Compound	Symmetry	Case	Theory	Remark	Result
wurtsalt ZnZrN2	P3m1	P substituting for N (6-fold site), 1 in 18	AM05	doubtful: it includes the strain energy of another functional's geometry	energy of substitution 1.62 eV
FeGe2	-	thin film exposing the (100) face, t ≈ 9 Å, outermost Ge atoms replaced with Pb	DFT (PBEsol)	-	WF 3.90 eV
Ga3BP4	P-4m2, no. 115	Zn substitutional on Ga (Zn_Ga) (site 2 of 2), 1 out of 12	PBEsol+D3(BJ)	doubtful: it includes the strain energy of another functional's geometry	energy of substitution 0.87 eV
(100)-oriented MoCuO4-III surface	-	9.3 Å thick film	DFT (r2SCAN)	not the ground state	largest local magnetic moment (spin contribution) 0.596 μB
Ga2CuPdBa	P4/nmm, no. 129	-	hybrid DFT (HSE06)	-	calculated Eg 0.00 eV
Ti2TaNbC4	Pmmm	-	HSE03	-	near-Fermi-level density of states (DOS, window half-width ≈ 0.4 eV) 0.223 states/eV per atom
TaTi3N	Pm-3m, no. 221	-	hybrid DFT (HSE06)	-	near-Fermi-level density of states (DOS, window half-width ≈ 0.4 eV) 0.424 states/eV per atom
TiKS2	R3m, no. 160	neutral vacant Ti site (Va_Ti), supercell size: 28 atoms, reference: pure elements	DFT (PBEsol)	-	defect formation enthalpy ΔHf 3.30 eV
(010)-oriented Zn3MgO4 surface	Cmcm, no. 63	7.8 Å thick film	r2SCAN+rVV10	-	ionization energy 5.11 eV
Cr4TaTi	F-43m, no. 216	Mn substitutional on Ti (Mn_Ti), 1 out of 4	TM	-	near-Fermi-level density of states (DOS, window half-width ≈ 0.4 eV) 0.751 states/eV per atom; spin polarization ratio near the Fermi energy 14.70 %; total spin magnetic moment of the cell 4.107 μB; largest local magnetic moment (spin contribution) 3.076 μB
TaCdZnN3	C2/m, no. 12	-	DFT (PBEsol)	-	average volume per atom 11.5 A^3/atom
Ga4Se3S	Pmc21, no. 26	neutral vacant Ga site (Va_Ga) (site 3 of 4), supercell size: 32 atoms, reference: pure elements	HSE06+D3(BJ)	doubtful: it includes the strain energy of another functional's geometry	defect formation enthalpy ΔHf 3.09 eV
HgCd2SSeTe	C2, no. 5	-	Stillinger-Weber (force field)	-	polycrystalline transverse sound velocity 1.926 km s⁻¹; Debye characteristic temperature from elastic data 209.3 K
Ge2SeTe	Pmc21, no. 26	2D form, 1-layer slab	rev-vdW-DF2	-	energy of cleavage 0.44 J m-2
Ca2GeS4	Ama2, no. 40	Sn substitutional on Ge (Sn_Ge), 1 out of 4	DFT (r2SCAN)	-	energy of substitution 0.23 eV
(001)-oriented GdFeO3-type VYO3 surface	-	10.4 Å thick film	DFT (PBEsol)	-	near-Fermi-level density of states (DOS, window half-width ≈ 0.2 eV) 0.456 states/eV per atom; spin polarization ratio near the Fermi energy 99.90 %; largest local magnetic moment (spin contribution) 1.528 μB
TaMnFeSn	F-43m	-	PET-OMat-S (machine-learned potential)	-	ΔEf -0.11 eV/atom
ZnGa2Se3Te	C2	-	HSE12	-	electron effective mass 0.18 m_e
MgPb4Se5	C2/m	(010) surface, 8.4 Å film	HSEsol	doubtful: it includes the strain energy of another functional's geometry	surface energy per unit area 0.34 J m-2
(100)-oriented ZnPt2SrGe surface	I-4m2, no. 119	10.8 Å thick film	hybrid DFT (HSE06)	doubtful: it includes the strain energy of another functional's geometry	surface energy per unit area 0.97 J m-2
In2Al3P5	Cm	-	DFT (r2SCAN)	-	calculated maximum gap around the Fermi energy 1.430 eV; calculated HOMO-LUMO gap 1.430 eV
GaAlTe5	P1, no. 1	-	HSE06+D3	-	calculated Eg 1.12 eV
TaY3O7	P-1, no. 2	-	DD-r2SCANH	-	calculated maximum gap around the Fermi energy 6.272 eV; calculated HOMO-LUMO gap 6.272 eV
YRu2CP	Cmcm	(100) surface, 7.5 Å film	DFT (PBEsol)	-	surface energy per unit area 2.31 J m-2
La2SnO5	Pbam	Bi substituting for Sn, 1 in 4	DFT (r2SCAN)	-	a-axis lattice constant 6.582 Å; cell length b 9.809 Å; lattice constant c 3.430 Å; average of the 6 shortest interatomic distances from the doping site 2.282 Å; relative variation of the volume per atom 1.629 %
Sn3AgCu2Sb3	R3, no. 146	-	HISS	doubtful: it includes the strain energy of another functional's geometry	mixing enthalpy with respect to P3m1 CuSnSb and P3m1 AgSnSb 17.7 meV atom⁻¹
MnSb2O6	P-31m, no. 162	neutral Mn antisite on the Sb site (Mn_Sb), 27-atom simulation cell	DFT (r2SCAN)	-	average outward movement of the atoms coordinating the defect site -0.053 Å; max. displacement of host atoms 0.086 Å
Hf2PSe	R3m	(11-20) surface, 3.6 Å film	hybrid DFT (HSE06)	doubtful	WF 4.23 eV
Ti2Ni2InSb	I-42d	-	PET-OMat-S (machine-learned potential)	-	polycrystalline shear modulus in the Voigt-Reuss-Hill approximation 62.75 GPa; E_VRH 160.2 GPa; c11 209.0 GPa; c12 74.31 GPa; c13 74.68 GPa; c33 207.9 GPa
PtHf2Se3Te3	Cm, no. 8	2D form, 1-layer slab	r2SCAN+D3(BJ)+SOC	doubtful: the cells may differ in a second way, such as a distortion that only some of them made, so their differences needn't come from the stated change	electron affinity (EA) 4.39 eV
(10-10)-oriented Pt5Fe surface	P-62m, no. 189	12.4 Å thick film	DFT (r2SCAN)	-	WF 5.21 eV
Cu6TiGeSe8	I-4m2, no. 119	I substitutional on Se (I_Se) (next to 3 Cu and 1 Ti), 1 out of 16	PET-OMAD-S (machine-learned potential)	-	energy of substitution -0.37 eV